First-principles data

| Crystal | Symmetry | Method | Result |
|---|---|---|---|
| triclinic C12H12Br2CuN2O3 | P-1 | r2SCAN+rVV10 shifted to the HSE06 gap | refractive index at long wavelengths 1.79; electronic permittivity 3.20; refractive index at 589 nm 1.82; birefringence at long wavelengths 0.392; birefringence at 589 nm 0.427; Abbe number 32 |
| monoclinic zirconium pentatelluride | Cm | r2SCAN shifted to the HSE06 gap + spin-orbit coupling | refractive index at long wavelengths 4.90; electronic permittivity 24.0; refractive index at 589 nm 3.63; birefringence at long wavelengths 2.506; birefringence at 589 nm 0.388; onset of direct absorption at 1 per μm 0.62 eV |